Relaxed structures from a DFT study of an ordered monolayer of the thiol C12H10S (R-SH → RS* + H*, R = biphenyl-4-yl, H* on a surface anion) on bare Cu2O(111)

They can include metastable forms, forms that only their symmetry keeps from distorting, and reference structures, such as a clean host or a free molecule. Many lattices were held, and may come from another functional. Learned potentials proposed many of the starting structures, and made any amorphous part.

A slab (36 C, 32 Cu, 30 H, 16 O and 3 S atoms), relaxed in rev-vdW-DF2 with the first 24 atoms held:
117
Lattice="0 10.3618 0 -5.9824 0 0 0 0 36" pbc="T T F"
O -2.482 1.739 1
O -5.474 6.92 1
Cu -1.04 2.603 1.627
Cu -4.031 7.784 1.627
Cu -2.604 0.077 1.687
Cu -3.858 2.662 1.716
Cu -5.595 5.258 1.687
Cu -0.867 7.843 1.716
O -5.477 3.472 2.111
O -2.486 8.653 2.111
Cu -2.011 4.684 2.224
Cu -5.002 9.865 2.224
O -0.15 0.395 3.472
O -3.141 5.576 3.472
Cu -5.933 3.676 3.914
Cu -2.941 8.857 3.914
Cu -4.649 1.229 4.211
Cu -1.657 1.218 4.158
Cu -4.649 6.399 4.158
Cu -1.658 6.41 4.211
Cu -3.211 3.872 4.253
Cu -0.219 9.053 4.253
O -3.14 2.11 4.836
O -0.149 7.291 4.836
O -0.233 3.779 5.774
O -3.23 9.098 5.768
Cu -4.7 4.668 6.407
Cu -1.73 4.691 6.404
Cu -3.246 7.348 6.408
Cu -1.721 9.949 6.503
Cu -0.213 2.084 6.585
Cu -4.725 9.912 6.573
Cu -3.175 2.09 6.688
Cu -0.219 7.324 6.691
O -3.219 5.604 7.058
O -0.243 0.371 7.361
O -3.199 2.122 8.546
O -0.308 7.353 8.556
Cu -3.011 0.286 8.842
Cu -4.755 3.178 8.837
H -1.117 7.877 8.795
Cu -1.697 3.168 8.878
Cu -3.312 5.311 8.905
Cu -4.633 8.219 8.88
H -0.287 5.127 9.083
Cu -0.058 0.804 9.21
O -2.857 8.808 9.22
O -0.251 4.203 9.424
H -2.646 8.677 10.178
S -3.361 5.903 10.936
S -4.853 1.298 11.014
Cu -5.206 6.987 11.125
Cu -5.577 9.584 11.134
S -1.009 8.045 11.722
H -5.402 4.236 12.339
C -3.333 4.855 12.377
H -1.461 1.683 12.622
C -5.369 1.057 12.731
H -1.235 5.257 12.66
C -4.497 4.322 12.946
C -2.142 4.853 13.113
H -3.343 0.45 13.182
C -0.654 1.33 13.273
H -3.335 8.428 13.271
C -1.244 7.926 13.48
C -4.332 0.662 13.595
H -5.229 7.288 14.008
C -2.542 8.132 13.964
C -4.494 3.941 14.286
C -0.253 7.505 14.375
C -2.154 4.477 14.451
C -0.871 1.175 14.645
H -5.406 3.528 14.724
C -4.559 0.53 14.955
H -1.859 1.417 15.047
H -1.244 4.602 15.04
C -3.343 4.079 15.082
C -2.834 7.931 15.308
C -5.821 0.777 15.519
H -3.742 0.192 15.595
H -3.862 8.095 15.634
C -0.556 7.321 15.722
C -1.854 7.526 16.232
H -5.734 6.993 16.385
C -3.38 3.91 16.548
H -1.358 3.149 16.724
H -5.409 4.64 16.747
H -2.065 10.288 16.861
C -0.024 0.623 16.978
C -2.255 3.464 17.263
C -4.527 4.272 17.279
C -1.239 0.183 17.527
H -4.003 1.296 17.478
H -4.173 8.224 17.558
C -2.174 7.365 17.673
C -4.946 0.902 17.863
H -0.252 6.518 18.226
C -3.414 7.775 18.202
C -1.228 6.852 18.579
C -2.268 3.397 18.656
C -4.536 4.215 18.671
C -1.391 0.017 18.902
C -5.097 0.734 19.238
H -1.384 3.028 19.182
H -5.434 4.513 19.218
H -2.338 10.012 19.298
C -3.405 3.782 19.366
C -3.691 7.681 19.565
C -0.328 0.287 19.765
H -4.262 0.972 19.901
C -1.5 6.766 19.943
H -4.66 8.028 19.934
C -2.733 7.181 20.448
H -3.414 3.745 20.458
H -0.737 6.367 20.618
H -0.444 0.147 20.843
H -2.945 7.115 21.518
